DFT results

At the rev-vdW-DF2 level, potassium hydride (KH) (Fm3̄m, cubic) shows a calculated E_g of 3.4 eV. According to DFT (PBE), Zn3SiO5 (P4/nmm) (+0.5% biaxial strain in the (001) plane) (remark: doubtful) has a hole effective mass m_h* harmonically averaged over directions of 1.465 m0. At the hybrid DFT (HSE06) level, disilicon dinitride oxide (Si₂N₂O) (Imm2, orthorhombic) shows a calculated lowest direct band-gap energy E_dir of 6.225 eV. At the WC level, ordered Sc₀.₅In₀.₅N (R3̄m, rhombohedral) shows an average electron effective mass of 0.70 m0. According to SevenNet-l3i5 (machine-learned potential), Hf2ZrNbO8 (Amm2) has a min. optical phonon freq. at Γ (imag. as negative) of 62.60 cm^-1. According to rev-vdW-DF2, Mn₂Sb₂O₅ (P3̄m1, trigonal) (under 4.5 GPa) has a net magnetization of 1.1 μB/atom. According to PET-OMat-S (machine-learned potential), TaGe2Sb (R3m) (remark: doubtful: it relaxed to a cell whose proportions differ from the given one's by over 8%) has a bulk elastic modulus of 63 GPa. At the DFT (LDA) level, ordered Na₀.₅Li₀.₅Se (P6₃/mmc, hexagonal) shows a formation enthalpy of -0.9 eV/atom. According to DFT (LDA), CdCoSe₂ (cadmium cobalt selenide) (R3m, rhombohedral) has a net magnetization of 0.4 μB/atom. At the mBJ level, GeSiO4 (P21) (+1.6% uniaxial strain along [001], other dimensions held) (remark: doubtful) shows a hole effective mass m_h* harmonically averaged over directions of 3.711 m0. According to DFT (PBEsol), copper disulphide (CuS₂) (Pa3̄, cubic) (uniaxially strained by -2% along [111]) has a DOS near E_F (about ±0.4 eV) of 0.503 states/eV per atom, an elastic strain energy of 2.548 meV/atom and a uniaxial stress σ (positive in tension) of -2.490 GPa. According to PET-OMAD-S (machine-learned potential), Co₄NiSi₁₀ (cobalt nickel silicide) (R3̄m, rhombohedral) (+1.6% isotropic strain within the (101̄0) plane) has an elastic strain energy of 5.937 meV/atom and an average in-plane stress (tensile positive) of 4.633 GPa.